Crystal & Symmetry & System & Method & Result \\
\hline
Sc₂InN₃ & I4/mmm & biaxially strained by -0.5% in the (001) plane & DFT-PBE & lowest q = 0 optical phonon frequency ν_opt (minus sign if imaginary) 132.2 1/cm \\
Ni₂H & R3̄m & FM & DFT-PBE & largest single-site spin moment (m_max) 0.215 μ_B \\